First-principles data

rhombohedral Be3Cd2S3Se2 [R3m] by DFT-r2SCAN → lowest optical phonon at the zone centre (negative if imaginary) 31.81 cm⁻¹